Simulation summary

stannite-type ZnCu2GeTe4, silver on the copper site, 1 of 8 replaced
functional: r²SCANh
theoretical E_LUMO − E_HOMO: 0.364 eV